First-principles data

When O on Si's site in diamond cubic Si (Fd-3m) (charge 0, C2v symmetry) is calculated with PBEsol at r2SCAN's lattice, the average O–Si bond length (2 bonds of the defect O, 64-site supercell, single k-point) is 1.709 Å.